{"formula": "amorphous In-Zn oxide (In:Zn = 1:1)", "case": "O atom (of a hydroxyl; neighbours In at 2.15 Å (which has 6 O), In at 2.24 Å (5 O), In at 2.36 Å (6 O); H at 1.065 Å; 1.06 Å from the defect) at interstitial H (charge +1; as a hydroxyl; nearest metals In at 2.6 Å, In at 2.6 Å, In at 2.7 Å, In at 2.8 Å and In at 2.8 Å)", "xc": "HSE06 ΔSCF on r2SCAN geometries", "remark": "a learned potential made the glass; includes a lasting rearrangement of the glass; without the cell's charged background, about 0.2 eV higher per unit of positive charge", "O 1s BE shift vs. mean O BE of the defect-free film [eV]": 1.13}
{"formula": "4H-silicon carbide", "sg": "P63mc", "case": "Ti_{Si}–V_{C} complex, 4H polytype, charge -1, spin 1/2, on the hexagonal site of C and the quasi-cubic site of Si, about Cs symmetry, nucleus: Si with 3 C at 1.89 to 1.92 Å, 2.75 Å from the atom with the most spin, mean of 2 alike", "xc": "PBEsol on HSE06 geometries", "remark": "the isotropic part lacks core polarization", "Si-29 contact hyperfine constant [MHz]": -139, "axial component b of the ²⁹Si hyperfine tensor (A∥ = a + 2b) [MHz]": -17.2}
{"formula": "two-atom system of uncharged Br and Au in free space", "case": "lowest state found, head-on (180° c.m. scattering), c.m. energies", "xc": "scalar-relativistic PBE0", "remark": "not checked against measurements", "closest-approach distance at 1000 eV [angstrom]": 0.699, "closest-approach distance at 3000 eV [angstrom]": 0.513}
{"formula": "loss of one H atom from adsorbed COOH to the surface, forming CO2* and H*, on Si-terminated NbSi2(10-12)", "xc": "r2SCAN+rVV10//rev-vdW-DF2", "remark": "not checked against measurements; the surface itself rearranges", "ΔE_rxn (species adsorbed separately) [eV]": -0.27}
{"formula": "the aqueous conversion of [Hf(C4H3O6)(OH)(H2O)3] (capped octahedral, singlet, ligand bound by 1 alcohol O and 2 carboxyl O, protonated at alcohol O) to [Hf(C4H4O6)(OH)2(H2O)] (octahedral, singlet, ligand bound by 1 alcohol OH and 2 carboxyl O, protonated at alcohol O and coordinated alcohol O)", "case": "balanced by liquid water; ligand, in any protonation state: L-tartrate", "xc": "r2SCAN-D4/SMD//B3LYP-D4 with no outer waters", "remark": "not checked against measurements", "standard Gibbs energy change at 25 °C [kJ mol⁻¹]": 1.2}
{"formula": "O substituting for one Si atom in the outermost atomic layer of Si-terminated TaSi2(10-12)", "case": "O moves off-site on relaxation", "xc": "BEEF-vdW on rescaled rev-vdW-DF2 geometries", "remark": "the same calculation in rev-vdW-DF2 missed its lab check on pure metals", "formation energy of substitutional O on the Si site relative to H2O(g) − H2(g) and Si(s) [eV]": -0.38, "energy of segregation from the corresponding site 4.2 Å deep to this site (negative if favorable) [eV]": -3.27}
{"formula": "GaAs", "sg": "F-43m", "case": "interstitial Cu at the coherent twin boundary on (111), a rotation twin, charge +1, relative to its lowest site in the bulk on the polar fault's lower-energy side", "xc": "r2SCAN (VASP)", "remark": "not checked against measurements; uncertain by about 0.005 eV from the potential step across the fault", "site energy E_site for a position adjacent to 4 As and offset 3.7 Å from the middle of the fault toward the cation-polar face [eV]": -0.015, "relative energy of the site coordinated by 3 As and 3 Ga atoms, 4.6 Å from the fault centre towards the cation-terminated face [eV]": 0.012, "relative defect energy ΔE at a site with 3 arsenic and 3 gallium neighbours, 5.2 Å from the fault mid-plane on the anion-face side [eV]": 0.021, "relative energy of the site coordinated by 3 As and 3 Ga atoms, 6.7 Å from the fault centre towards the cation-terminated face [eV]": 0.009}
{"formula": "clean RuAl(110)", "case": "C atom (in C2H5Zn; bonded to 3 H and C) of reacted ZnEt2 (split into C2H5Zn (on Ru) and C2H5 (on Ru)), 1.00 nm⁻² coverage", "xc": "r2SCAN ΔSCF on r2SCAN+rVV10 geometries", "remark": "its lab check passed, but had no case like this; other products may be lower; a charge-transfer final state, so the main line may lie higher", "binding energy of the C 1s photoemission line (zero at the Fermi level, calibrated using one measured line) [eV]": 284.38}
{"formula": "γ-TiAl(110) (Al termination) with a CH3CH(CH3)O adlayer", "case": "surface cell area 1.37 nm²", "xc": "rev-vdW-DF2", "work function at an adsorbate density of 0.7 nm⁻² [eV]": 3.81, "average Bader charge per adsorbate at a coverage of 0.7 nm⁻² [e]": -0.98, "work function at an adsorbate density of 1.5 nm⁻² [eV]": 3.47, "average Bader charge per adsorbate at a coverage of 1.5 nm⁻² [e]": -0.99, "work function at an adsorbate density of 2.2 nm⁻² [eV]": 3.28, "average Bader charge per adsorbate at a coverage of 2.2 nm⁻² [e]": -0.98}
{"formula": "transfer of one H atom from adsorbed C6H6 to the Ir(111) surface to leave adsorbed cyclo[CCHCHCHCHCH]", "xc": "harmonic transition-state theory on optB88-vdW//rev-vdW-DF2", "remark": "the same calculation in rev-vdW-DF2 missed its lab check on barriers", "log₁₀ of the forward rate constant k_f (s⁻¹) at 200 °C": 1.2, "log₁₀ of the forward rate constant k_f (s⁻¹) at 300 °C": 3.4, "log₁₀ of the forward rate constant k_f (s⁻¹) at 400 °C": 5.0, "log10 of the site-normalized backward rate constant in s⁻¹ at unit coverages, 300 °C": 7.3, "log10 of the probability of reaction per surface impingement from the gas at 300 °C": 0.0}
{"formula": "the gas-phase dissociation TiCl2(NH2)⁻ → TiCl2 + NH2⁻", "xc": "ωB97M-V//ωB97X-D3(BJ)", "remark": "not checked against measurements", "D(0 K) [eV]": 4.44}
{"formula": "Si(111) with a full layer of F, one on each top Si atom", "case": "etch step (*Si)3Si• + XeF2(g) → (*Si)3SiF + XeF(g) (the dangling bond taking F from XeF2), 1.15 nm² surface cell", "xc": "r2SCAN+rVV10", "ZPVE correction to the adsorption energy before reaction [eV]": 0.02, "reaction ZPE change, ΔZPE_rxn (separated products minus separated reactants) [eV]": 0.00}
{"formula": "amorphous indium gallium oxide with an atomic In:Ga ratio of 2:1", "case": "O atom (bonded to 3 In; 3.91 Å from the defect) at interstitial H (charge -1; as H on metal; nearest metals In at 1.8 Å, In at 2.2 Å, In at 2.5 Å, In at 3.0 Å and In at 3.2 Å)", "xc": "LAK on r2SCAN geometries", "remark": "such values missed their lab check; a learned potential made the glass; usually not the lowest form at this charge; includes a lasting rearrangement of the glass", "C_Q(¹⁷O) [MHz]": 3.84}
{"formula": "trivalent germanium center (three Ge-Ge back bonds) plus added fluorine near the (001) Ge/Al2O3 boundary", "case": "0.5 Å deep in Ge, interface 2, bottom Ge(001)/Al2O3 interface", "xc": "r2SCAN", "remark": "one site in one model; the site was built around H, so may be tight; a lower structure may be missing; the defect moves or rebonds away from this site; not checked against measurements", "energy released on binding a free F atom, with the defect in charge state 0 both before and after [eV]": 4.61, "BE relative to gas-phase atomic F (E_F − E_V = 0 in Ge, positive = favorable binding) [eV]": 4.49, "binding energy relative to an isolated F atom with the Fermi level at Ge midgap (positive = bound) [eV]": 4.35, "binding energy E_b with respect to a free F atom (E_F at the Ge CBM, E_b > 0 if bound) [eV]": 4.22}
{"formula": "cerium-doped HfO2, antipolar orthorhombic phase (Pbca), dopant concentration 6.25% of cation sites", "case": "0 GPa, Hf30Ce2O64 quasirandom supercell, single configuration", "xc": "r2SCAN+rVV10", "average QTAIM atomic charge of Ce [e]": 2.41, "average QTAIM atomic charge of Hf [e]": 2.73, "average QTAIM atomic charge of O [e]": -1.36}
{"formula": "amorphous gallium zinc oxide with an atomic Ga:Zn ratio of 1:1", "case": "Zn atom (neighbours O at 1.95, 1.97, 2.00 and 2.04 Å; nearest metal Ga at 2.97 Å; 2.4 Å from the defect) at an O vacancy holding one H (charge 0; as H on metal; the missing O was bonded to 2 Ga and 1 Zn; nearest metals Zn at 1.8 Å, Ga at 1.9 Å, Zn at 2.5 Å, Ga at 2.8 Å and Ga at 3.3 Å)", "xc": "LAK on r2SCAN geometries", "remark": "a learned potential made the glass; this form is never the stable one in HSE06", "integrated s spin density within the atom's PAW sphere [electrons]": 0.003, "l = 1 projected spin population in the atom's PAW augmentation sphere [electrons]": 0.002, "atomic d spin population ρ_d within the PAW radius [electrons]": 0.002}
{"formula": "charge-compensated Be-doped tetragonal HfO2 (P42/nmc) with Be on 3.12% of cation sites and vacancies on 1.56% of O sites", "case": "0 GPa, Hf31BeO63 quasirandom supercell, single configuration", "xc": "r2SCAN+rVV10", "remark": "the tetragonal cell is distorted, and is tetragonal only on average", "crystal volume per cation-sublattice site [Å^3]": 32.99}
{"formula": "amorphous SiO2 with 1.4 free OH per nm²", "case": "etch step (*O)2SiF2 + HF(g) → (*O)SiF3 + *OH (HF breaking the Si-O back bond, with a neighbouring group of the surface as the proton's relay; once the site has reacted with 1 HF), at the Si that starts bonded to F at 1.58, F at 1.58, O at 1.59 and O at 1.60 Å, whose 1.60 Å bond breaks, 1.45 nm² cell", "xc": "transition-state theory on r2SCAN+rVV10", "remark": "this method missed its lab check on barriers; one patch of a glass that a learned potential made; one site of one small amorphous model; other bonds change too; the surface is metastable, as it has a lower form", "log base 10 of the number of barrier crossings per second per open site from the gas at 25 °C and 1 Torr": -11.4, "log base 10 of the number of barrier crossings per second per open site from the gas at 250 °C and 1 Torr": -5.1, "log base 10 of the number of barrier crossings per second per open site from the gas at 600 °C and 1 Torr": -1.7, "log10 of the elementary-step rate constant in s⁻¹ from the adsorbed state at T = 25 °C": -8.8, "log10 of the elementary-step rate constant in s⁻¹ from the adsorbed state at T = 250 °C": 0.4, "log10 of the elementary-step rate constant in s⁻¹ from the adsorbed state at T = 600 °C": 5.3}
{"formula": "Σ13 (510)[001] symmetric tilt grain boundary in rock-salt TiN", "xc": "r2SCAN", "remark": "not checked against measurements", "work of separation of the interface [J m-2]": 1.44}
{"formula": "amorphous InGaZnO4 (cooled at 270 K/ps)", "case": "O atom (bonded to 3 In and 1 Zn; 2.57 Å from the defect) at interstitial H (charge -1; as H on metal; nearest metals Ga at 1.5 Å, Zn at 2.5 Å, In at 2.6 Å, Zn at 2.9 Å and In at 3.3 Å)", "xc": "r2SCAN", "remark": "not checked against measurements; a learned potential made the glass; usually not the lowest form at this charge; without the cell's charged background, about 0.2 eV higher per unit of positive charge; with the core hole its sign may differ", "initial-state O 1s binding energy relative to the average for oxygen in the defect-free film [eV]": -0.33, "initial-state ΔBE(O 1s) vs. the same atom without the defect [eV]": -0.02}
{"formula": "gas-phase dissociative ionization e⁻ + Ti(MeCp)Cl3 → Ti(MeCp)Cl2⁺ + Cl + 2 e⁻", "xc": "B2GP-PLYP-D3(BJ)//ωB97X-D3(BJ)", "remark": "not checked against measurements", "thermodynamic threshold (T = 0 K) [eV]": 11.22}
{"formula": "sinoite (disilicon dinitride oxide)", "case": "Ge_{Si} center", "xc": "r2SCAN with HSE06 band edges", "remark": "the host's gap may be too narrow", "(0/2−) transition level above the valence band [eV]": 5.28, "(0/2−) transition level below the conduction band [eV]": 1.33}
{"formula": "bare Ru(0001) slab", "case": "surface Ru atom (bonded to 9 Ru, and to S of the adsorbate; level with the adsorbate-free surface's top heavy atom; one of 2 alike) beside reacted SOCl2 (split into OS (on Ru) and 2 × Cl (on Ru)), 0.99 nm⁻² coverage", "xc": "r2SCAN+rVV10", "remark": "other products may be lower", "Ru-Ru bond length (min) [angstrom]": 2.62, "maximum bond distance r_max(Ru–Ru) [angstrom]": 2.74, "Ru(surface)-S(adsorbate) bond distance [angstrom]": 2.31}
{"formula": "gas-phase dissociative ionization e⁻ + SbH2(tBu) → SbH2⁺ + tBu + 2 e⁻", "xc": "B2GP-PLYP-D3(BJ)//ωB97X-D3(BJ)", "remark": "not checked against measurements", "thermodynamic threshold (T = 0 K) [eV]": 10.66}
{"formula": "epitaxial Pd strained to the in-plane lattice of Cu(111)", "xc": "r2SCAN+rVV10", "epitaxial strain vs. relaxed fcc (111) of the film material (tension > 0) [%]": -8.5}
{"formula": "the reactant complex of the gas-phase reaction HN(CH3)2 + cyclo[OSiH2OSiH2OSiH2OSiH2] → CH3N(CH3)SiH2OSiH2OSiH2OSiH2OH", "case": "singlet; second reactant: a molecular model of a siloxane ring of four Si; surface modeled: silica", "xc": "ωB97X-D3(BJ)", "separation of the silicon and nitrogen atoms between which the reaction forms a bond [angstrom]": 2.20, "MBO of the Si–N bond that forms in the reaction": 0.39}
{"formula": "single Pb adatom on a free-standing pristine 1T-TiS2 monolayer", "case": "at the energy maximum along the penetration reaction coordinate", "xc": "r2SCAN+rVV10", "E_def(sheet) [eV]": 4.63}
{"formula": "two-atom system of uncharged Si and Cr in free space", "case": "lowest electronic state found, classical scattering, repulsive part of the potential, vs. center-of-mass energy", "xc": "scalar-relativistic LDA", "remark": "not checked against measurements", "cross section for momentum transfer at an energy of 100 eV [Å²]": 2.98, "cross section for momentum transfer at an energy of 300 eV [Å²]": 1.78, "cross section for momentum transfer at an energy of 1000 eV [Å²]": 0.819, "cross section for momentum transfer at an energy of 3000 eV [Å²]": 0.370}
{"formula": "TaTiN2", "sg": "I41/amd", "case": "Co diffusion by exchange with a vacancy, alloy with ordered site occupancy, diffusing atom at a N lattice site, forming a pair with a missing N atom", "xc": "optB86b-vdW on r2SCAN geometries", "remark": "the same calculation in r2SCAN missed its lab check; diffusion in real samples may be far faster", "diffusion activation energy at the equilibrium vacancy concentration, N2 reference [eV]": 4.50}
{"formula": "SiH2Cl2 on an otherwise clean Ta(110) surface", "case": "coverage 0.81 per nm², reacted: split into SiH (on Ta), H (on Ta) and 2 × Cl (on Ta), 1 Si-H and 2 Si-Cl bonds opened", "xc": "vdW-DF2", "remark": "the same calculation in r2SCAN+rVV10 missed its lab check", "reactive adsorption energy from the gas (negative if exothermic) [eV]": -4.47}
{"formula": "the gas-phase reaction TiCp2(NMe2)2 → TiCp2H(NMe2) + MeN=CH2", "xc": "PBE0-D3(BJ)", "size of the imaginary frequency along the reaction coordinate at the transition state [cm⁻¹]": 252, "TS C-H bond distance (cleaving bond) [angstrom]": 1.389, "TS Ti-N bond distance (cleaving bond) [angstrom]": 2.974, "Ti-H distance of the forming bond at the TS [angstrom]": 1.745}
{"formula": "a free-standing (-111) film of 2 cation layers cut from monoclinic (P21/c) Hf0.5Zr0.5O2", "case": "Hf and Zr in alternate planes, with 4 × (O replaced by 2 F) on each face per 44 Å² cell", "xc": "HSE06 on r2SCAN+rVV10 geometries", "remark": "this method missed its lab check; it may have no barrier to the lower form; only metastable; the k-mesh can miss a band edge", "bulk-referenced ionization potential on the side with the higher vacuum level [eV]": 11.11, "IP (bulk VBM, lower-vacuum-level side) [eV]": 10.54}